Computed values

hexagonal-diamond Ge (P6$_{3}$/mmc), (11$\bar{2}$0) surface, 8.0 Å film, hydrogen-capped / PET-OMAD-S (machine-learned potential) / surface energy referenced to the bulk and molecular H$_{2}$ 0.327 J m⁻²
GeSi3 (R3m), (11-20) surface, 3.9 Å film, hydrogen-capped / DFT-PBEsol / surface energy referenced to the bulk and molecular H$_{2}$ 0.208 J m⁻²
wurtzite SiGe (P6$_{3}$mc), (10$\bar{1}$0) surface, 16.9 Å film, hydrogen-capped / PET-MAD-S 1.6 (machine-learned potential) / surface energy referenced to the bulk and molecular H$_{2}$ 0.277 J m⁻²
Sn2SiGe3 (Cm), (010) surface, 6.3 Å film, hydrogen-capped / DFT-PBEsol / surface energy referenced to the bulk and molecular H$_{2}$ 0.354 J m⁻²
4H-SiC (P6$_{3}$mc), (10$\bar{1}$0) surface, 8.0 Å film, hydrogen-capped / PET-OMat-S (machine-learned potential) / surface energy referenced to the bulk and molecular H$_{2}$ -0.168 J m⁻²
zinc blende SnGe, (110) surface, 8.6 Å film, hydrogen-capped / DFT-r2SCAN (remark: doubtful: it includes the strain energy of another functional's geometry) / surface energy referenced to the bulk and molecular H$_{2}$ 0.445 J m⁻²
hexagonal diamond Si (P6$_{3}$/mmc), (10$\bar{1}$0) surface, 13.3 Å film, hydrogen-capped / DFT-PBEsol (remark: doubtful: it includes the strain energy of another functional's geometry) / surface energy referenced to the bulk and molecular H$_{2}$ 0.178 J m⁻²
α-Sn (Fd-3m), (110) surface, 11.6 Å film, hydrogen-capped / PW91 / surface energy referenced to the bulk and molecular H$_{2}$ 0.383 J m⁻²
SnSiGe$_{2}$ (R3m), (11$\bar{2}$0) surface, 6.2 Å film, hydrogen-capped / WC (remark: doubtful: it includes the strain energy of another functional's geometry) / surface energy referenced to the bulk and molecular H$_{2}$ 0.166 J m⁻²
cubic diamond (C), (111) surface, 22.6 Å film, hydrogen-capped / DFT-PBE / surface energy referenced to the bulk and molecular H$_{2}$ -0.973 J m⁻²
SiSn (Imm2), (010) surface, 11.1 Å film, hydrogen-capped / DFT-PBE / surface energy referenced to the bulk and molecular H$_{2}$ 0.227 J m⁻²
Sn2GeSi (R3m), (11-20) surface, 6.4 Å film, hydrogen-capped / PET-MAD-S 1.6+D3(BJ) (machine-learned potential) / surface energy referenced to the bulk and molecular H$_{2}$ 0.549 J m⁻²
SnSi$_{2}$Ge$_{3}$ (P3m1), (11$\bar{2}$0) surface, 8.2 Å film, hydrogen-capped / DFT (LDA) (remark: doubtful: it includes the strain energy of another functional's geometry) / surface energy referenced to the bulk and molecular H$_{2}$ 0.081 J m⁻²
SnSi$_{3}$ (R3m), (11$\bar{2}$0) surface, 10.2 Å film, hydrogen-capped / DFT-PBE / surface energy referenced to the bulk and molecular H$_{2}$ 0.086 J m⁻²